Computed values

A scandium substitutional on calcium (Sc_Ca) in CaIn₂ in P6₃/mmc, #194 (1 out of 12) was studied in SCAN (remark: doubtful: it includes the strain energy of another functional's geometry), where its substitution energy E_sub equals 0.9 eV.
ordered In₀.₃₇₅Ga₀.₆₂₅As in Cm, #8 was studied in r2SCAN meta-GGA, where its a-axis length equals 13.66 Å, its b equals 4.121 Å, its c lattice constant equals 14.32 Å, its ρ_calc equals 5.402 g/cm3, its nearest-neighbor distance averaged over all atoms equals 2.486 Å and its β (conventional cell) equals 99.90 deg.
Within DFT (PBEsol), LiZr₂Sb₃ in P4̄m2, #115 is found to have an a-axis length of 3.965 Å, a c lattice constant of 8.464 Å, a ρ_calc of 6.921 g/cm3, a nearest-neighbor distance averaged over all atoms of 2.878 Å and a Li–neighbour distance averaged over the 8 closest atoms of 2.921 Å.
A titanium substitutional on tantalum (Ti_Ta) (site 2 of 4) in Ta₂VN₃ in P3, #143 (Ti doping level: 8.33%) was studied in DFT-LDA, where its average DOS within approximately ±0.4 eV of the Fermi level equals 0.177 states/eV per atom.
Within DFT (PBEsol), a (100)-cut slab of Ni₂Ag₃ (approx. thickness 8 Å, Cu instead of the outermost Ag) is found to have a nearest-neighbor distance averaged over all atoms of 2.486 Å, a distance between the outermost atomic planes of 5.550 Å and a substituent–host NN distance in the slab of 2.392 Å.
Te substituting for Sb (site 1 of 5) in In4Al2PSb5 in P3m1 (1 in 15) was studied in DFT (PBEsol) (remark: doubtful), where its net spin magnetic moment per cell equals 0.483 Bohr magnetons and its largest local magnetic moment (spin contribution) equals 0.029 Bohr magnetons.
A boron substitutional on carbon (B_C) (site 6 of 8) in HfSiC₂ in P1, #1 (1 out of 16) was studied in PET-OMat-S (machine-learned potential), where its substitution energy E_sub equals 0.9 eV.
rock-salt yttrium mononitride (110) in Fm3̄m, #225 (slab thickness = 20.8 Å) was studied in DFT (PBEsol) (remark: doubtful: it includes the strain energy of another functional's geometry), where its specific surface energy equals 2.3 J m-2.
Within DFT (PBEsol), ordered In₀.₅Al₀.₅N in Cm, #8 (ε_biaxial = +1%, strain plane (101̄0) in the ordered-cell basis) is found to have an a-axis length of 5.684 Å, a b of 3.340 Å and a c lattice constant of 5.503 Å.
Within PBE+D3(BJ), CdSnTe₃ (112̄0) in R3m, #160 (slab thickness = 8.7 Å) is found to have a theoretical energy gap of 0.8 eV.
Within DFT (PBEsol), the (110) surface of zinc-blende SiGe in F-43m (11.7 Å film, hydrogen-capped) is found to have an electron affinity of 3.6 eV.
The neutral tellurium vacancy (V_Te) in ordered ZnSe₀.₅Te₀.₅ in P4̄m2, #115 (supercell of 32 atoms) was studied in DFT (PBEsol), where its theoretical largest eigenvalue gap in the neighborhood of the Fermi level equals 1.331 eV and its theoretical ε(lowest unoccupied) − ε(highest occupied) equals 1.331 eV. Experimentally, undoped ZnSe0.5Te0.5 (alloy, F-43m) has a band gap of 2.12 eV.